| compound | space group | case | functional | remark | result |
|---|---|---|---|---|---|
| (10$\bar{1}$1) tantalum(III) nitride surface | P$\bar{6}$m2, hexagonal | WC-type structure, 17.2 Å slab, relaxed in the 1×1 cell, cut between atomic planes 1.59 Å apart, with Ta outermost on one side and N on the other, on the side cut with Ta outermost, for the Ta atom 1.85 Å below the outermost atom | DFT-r2SCAN | r2SCAN probably overstates the clean faces' magnetism | z − z$_{bulk}$ (z along the outward surface normal) 0.00 Å; in-plane displacement from the bulk position 0.00 Å; Bader effective charge Q 1.66 e; shortest Ta-N interatomic distance 2.182 Å; local magnetic moment 0.04 μB |
| diamond cubic elemental silicon | Fd$\bar{3}$m, cubic | tin at a substitutional site next to chromium at an interstitial site (Sn$_\text{Si}$–Cr$_\text{i}$), charge +1, spin 5/2, about C2v symmetry | DD-PBE0 on HSE06 geometries | - | total spin population on the Cr atoms 3.72 electrons; total spin population on the Si atoms 1.23 electrons; total spin population on the Sn atoms 0.06 electrons |
| hafnium disilicide | Cmcm, orthorhombic | C49 structure, axes c < a < b, in shear on (100) along [001], other stresses relaxed | DFT-r2SCAN | - | minimum eigenvalue of the acoustic tensor at 7% shear strain 67.2 GPa; minimum eigenvalue of the acoustic tensor at 10.5% shear strain 57.6 GPa |
| 4H-SiC | P63mc | vanadium (V, which isn't a vacancy) on Si's site next to a vacancy of C, 4H polytype, charge +2, spin 1/2, on the hexagonal site of C and the quasi-cubic site of Si, about Cs symmetry, nucleus: C with 3 Si at 1.89 to 1.90 Å and 1 V at 2.06 Å, 2.06 Å from the atom with the most spin | r2SCAN on HSE06 geometries | - | N↑ − N↓ in the atom's Voronoi cell -0.006 electrons |